First-principles data

amorphous oxide of In and Zn in the atomic ratio 1:3, O atom (bonded to 1 In and 3 Zn; 3.54 Å from the defect) at an O vacancy holding one H (charge -1; as H on metal; the missing O was bonded to 1 In and 3 Zn; nearest metals In at 1.5 Å, Zn at 1.8 Å, Zn at 1.9 Å, Zn at 2.2 Å and In at 3.3 Å) by LAK on r²SCAN geometries (remark: such values missed their lab check; a learned potential made the glass; it may ionize in a larger cell; metals trap two of the electrons, and in HSE06 such forms are almost never as stable as charge +1) -> ¹⁷O NMR quadrupolar coupling parameter C_Q -1.33 MHz
interstitial H in amorphous Sn-Zn-O with an Sn/Zn atomic ratio of 1/1, q = -1, hydroxyl with O–Zn = 1.96 Å and O–Sn = 2.12 Å, next O at 1.75 Å from H by r²SCAN (remark: a learned potential made the glass; this method's wavenumbers just missed their lab check) -> harmonic O-H stretching frequency 3282 cm⁻¹, d(O–H) 0.989 Å, H Bader charge 0.62 e
cubic Mg3CdTe4 (P-43m, no. 215), Ti-on-Cd substitution, ordered structure, atoms exchanged with the bulk elements by r²SCAN+rVV10 with HSE06 band edges (remark: not checked against measurements) -> formation energy with the Fermi level at midgap 0.34 eV, energetically most favorable charge state, Fermi level halfway between VBM and CBM 0.00 e
zinc-blende GaAs (F-43m), Ga on As's site next to a vacancy of As, net spin 1 μB at charge -2 and 0 μB at charge -3, in a metastable form at charge -2 by r²SCAN (remark: one charge is never the lowest (negative U); the same atoms are lower as another defect; such barriers missed their lab check, and real ones can be far lower) -> classical barrier to electron trapping by the defect in charge state -2, from configuration-coordinate curves 0.00 eV, ΔE_b for e⁻ capture (Marcus), initial charge state -2 0.00 eV, Marcus barrier for hole capture in charge state -3 0.75 eV